C6 Ge1 Hf1 Si4 (space group P3m1, trigonal), (1,1) superlattice by GFN1-xTB (tight binding) -> highest zone-centre vibration of the computed cell 857.5 cm⁻¹
WMoSe2S2 (space group P-6m2), 2 + 2 superlattice by PBE+D3(BJ) -> highest zone-centre vibration of the computed cell 455.3 cm⁻¹, hole mass (harmonic mean over directions) 0.750 m_e, shear modulus (Hill average) 46.42 GPa, Young's modulus (Hill average) 111.1 GPa, elastic constant C11 218.7 GPa, elastic constant C12 45.47 GPa
WMoCo3Ni3 (space group P-6m2), 1 + 1 superlattice by EAM (force field) -> highest zone-centre vibration of the computed cell 289.7 cm⁻¹
C1 Ta1 Ti1 (space group Cmmm, orthorhombic) by PET-OMat-S (machine-learned potential) -> highest zone-centre vibration of the computed cell 726.9 cm⁻¹
B2 Cd1 Li1 (space group P-6m2, hexagonal), (1,1) superlattice by PET-OMat-S (machine-learned potential) -> highest zone-centre vibration of the computed cell 1295 cm⁻¹
Mg1 N4 Si2 Sn1 (space group Cm, monoclinic) by PET-OMAD-S (machine-learned potential) -> highest zone-centre vibration of the computed cell 966.5 cm⁻¹
Mo1 Nb1 Si4 Ti1 V1 (space group Pmm2, orthorhombic), (1,1) superlattice by MACE-MPA-0 (machine-learned potential) -> highest zone-centre vibration of the computed cell 303.5 cm⁻¹
Ni7 Si2 Sn2 (space group P3m1, trigonal), (2,2) superlattice by MACE-MPA-0 (machine-learned potential) -> highest zone-centre vibration of the computed cell 370.2 cm⁻¹
Ge1 Hf1 O8 Si2 (space group Imm2, orthorhombic), (1,1) superlattice by MACE-MPA-0 (machine-learned potential) -> highest zone-centre vibration of the computed cell 906.8 cm⁻¹
YTaO4 (space group I-4m2) by DFT-PBE -> highest zone-centre vibration of the computed cell 688.1 cm⁻¹